Computed values

intermetallic TaNbMo2Al12 (space group Pmmm), neutral vacant aluminum site (Va_Al) (site 3 of 6), 32-atom cell, from the pure elements
functional: r2SCAN
E_form: 1.20 eV

SnSi3O8 (space group C2/m), aluminum dopant on a silicon site (Al_Si) (site 1 of 2), 1 in 9
functional: LDA
lattice parameter along the a axis: 8.543 Å
unit-cell parameter b: 5.684 Å
lattice parameter c: 4.337 Å
avg. dopant–NN distance (6 neighbors): 1.890 Å
ΔV_atom/V_atom: 1.165 %

TiRu2GeO8 (space group Immm)
functional: SevenNet-0 (machine-learned potential)
cell volume per atom: 10.6 Å^3/atom

PdSeS (space group Pca21)
functional: PBEsol
lattice parameter along the a axis: 5.720 Å
unit-cell parameter b: 5.629 Å
lattice parameter c: 7.373 Å
ρ_calc: 6.083 g/cc
mean distance to the closest neighbouring atom: 2.278 Å
shortest nearest-neighbor distance: 2.252 Å

wurtzite BN, neutral lithium interstitial (Li_i), under +1.5% of biaxial strain in the (0001) plane, 36-atom cell, B-rich
functional: PBE
remark: doubtful: it includes the strain energy of another functional's geometry
E_form: 7.73 eV

magnesium cadmium sulfide MgCd3S4 (space group Pm-3m)
functional: PBE
remark: doubtful: the gap is so narrow that the bands may be inverted
average electron effective mass: 0.21 m₀

MoGe (space group P213), (001) surface, 7.4 Å film
functional: PBEsol
work function Φ: 4.26 eV

SnSSe (space group I41md), (110) surface, 5.3 Å film
functional: PBEsol
VBM depth below vacuum: 5.49 eV

cadmium mercury telluride Cd3HgTe4 (space group P-43m)
functional: LDA
calculated band-gap energy: 0.00 eV
measured: Cd0.75Hg0.25Te (alloy, F-43m): optical gap 1.15 eV (film, electrodeposited as x = 0.72, annealed at 300 C with Hg loss, optical absorption)

chalcopyrite CuGaTe2 (space group I-42d)
functional: B3LYP
calculated widest DOS gap near the Fermi level EF: 1.478 eV
calculated energy gap between occupied and unoccupied states: 1.478 eV
measured: band gap 1.23 eV (chalcopyrite)

InTaS2Se2 (space group P21/c)
functional: PBE
remark: doubtful: the average over energy may be far from the value at the Fermi level itself, and can even change the other way
density of states N(E) averaged over approximately EF ± 0.4 eV: 0.329 states/eV per atom

Ca4SiGe (space group P4/mmm), bismuth dopant on a germanium site (Bi_Ge), 1 in 4
functional: PBEsol
remark: doubtful
total spin moment per cell: 0.133 μ_B
largest atomic spin magnetic moment: 0.001 μ_B

NbSSe (space group P-6m2), neutral sulfur antisite on the selenium site (S_Se), 24-atom cell, from the pure elements
functional: LDA
remark: doubtful: it includes the strain energy of another functional's geometry
E_form: -0.54 eV

GeCrTe3, aluminum dopant on a germanium site (Al_Ge) in a sheet, 1 in 6
functional: LAK
remark: doubtful: it includes the strain energy of another functional's geometry
substitution energy: -0.09 eV

tungsten molybdenum silicide WMoSi4 (space group Cmmm), (1 0 0)-oriented surface, 11.4 Å film
functional: optB88-vdW
work function Φ: 4.47 eV

tungsten molybdenum telluride WMoTe4 (space group P-6m2), neutral vacant molybdenum site (Va_Mo), under -1.5% of biaxial strain in the (0001) plane, 24-atom cell, from the pure elements
functional: PBE
remark: doubtful: it includes the strain energy of another functional's geometry
E_form: 3.04 eV

ruthenium nickel germanide RuNiGe2 (space group P21), (1 0 0)-oriented surface, 14.3 Å film
functional: PBEsol
remark: doubtful: it includes the strain energy of another functional's geometry
γ_surf: 1.75 J/m²

WSSe (space group R3m), ultrathin sheet, 2 layers
functional: LDA
cleavage energy: 0.24 J/m²

scandium zinc indium oxide ScZnInO4 (space group R3m), (11-20)-oriented surface, 3.4 Å film
functional: PBEsol
calculated Eg^dir: 2.355 eV

Ge2N2O (space group Cmc21), (010) surface, 8.8 Å film
functional: PBE
calculated band-gap energy: 1.65 eV

zirconium arsenide ZrAs2 (space group Pnma), neutral vacant zirconium site (Va_Zr), 24-atom cell
functional: PBE
density of states N(E) averaged over approximately EF ± 0.4 eV: 0.334 states/eV per atom

intermetallic PtCuAl4 (space group Cmme), (1 1 0)-oriented surface, 4.5 Å film
functional: r2SCAN
density of states N(E) averaged over approximately EF ± 0.2 eV: 0.336 states/eV per atom

Bi4S3Te3 (space group Cm)
functional: LDA
harmonic average of the effective mass of holes over crystal directions: 0.332 m₀

wurtzite GaAs (space group P63mc), Fe substituting for Ga, 25% Fe
functional: MS2
remark: doubtful: the moment doesn't fit the electron count, so bands are partly filled on this k-mesh
total spin moment per cell: 3.376 μ_B
largest atomic spin magnetic moment: 3.015 μ_B